Calculated properties

corundum-type Ga2O3, Zn interstitial, with the pure elements as reservoirs by HSE06 (remark: a lower state may be missing; not checked against measurements) → formation energy (E_F = E_g/2) 0.74 eV, favored charge state for the Fermi level at the gap center 2 e, charge-state +2 formation energy (E_F at the VB maximum) -3.89 eV
cristobalite-like GeSe2 (#122), Cl interstitial, with the pure elements as reservoirs by HSE06 (remark: a lower state may be missing; not checked against measurements) → formation energy (E_F = E_g/2) 1.26 eV, favored charge state for the Fermi level at the gap center 1 e, charge-state +1 formation energy (E_F at the VB maximum) 0.03 eV, charge-state -1 formation energy (E_F at the VB maximum) 2.96 eV
trigonal Te, Br at a substitutional site, with the pure elements as reservoirs by r²SCAN+rVV10 with HSE06 band edges (remark: an unsure finite-size correction; not checked against measurements) → formation energy (E_F = E_g/2) 0.05 eV, favored charge state for the Fermi level at the gap center 1 e
wurtzite CdSe, Mo-for-Cd substitution, with the pure elements as reservoirs by rev-vdW-DF2 with HSE06 band edges (remark: not checked against measurements) → formation energy (E_F = E_g/2) 2.27 eV, favored charge state for the Fermi level at the gap center 2 e